First-principles data

Calculations on CdTiCl6 [R-3] with DFT (PBEsol) yield an energy of formation of -1.37 eV/atom. With DFT-LDA, we obtain for SrPtGa$_{2}$Si [I4mm] (remark: doubtful: it includes the strain energy of another functional's geometry) an energy of formation of -0.71 eV/atom. Calculations on HfZrNb2O8 [Cm] with DFT-LDA (remark: doubtful: it includes the strain energy of another functional's geometry) yield an energy of formation of -3.33 eV/atom. Calculations on PdCo2PtGe2 [P3m1] with PET-OMat-S (machine-learned potential) yield an energy of formation of -0.19 eV/atom. With PET-OMat-S (machine-learned potential), we obtain for Y5Cu4Al [P4/mmm] an energy of formation of -0.29 eV/atom. With HSE06 hybrid DFT, we obtain for HfBi [P2$_{1}$3] an energy of formation of -0.29 eV/atom. With r2SCAN meta-GGA, we obtain for Sc$_{4}$Te$_{3}$Se [Cmmm] (Imma order with 42% unlike pairs) an energy of formation of -1.41 eV/atom. Calculations on Sn$_{8}$S$_{4}$SeTe$_{3}$ [C2/m] with MACE-MPA-0 (machine-learned potential) yield an energy of formation of -0.36 eV/atom.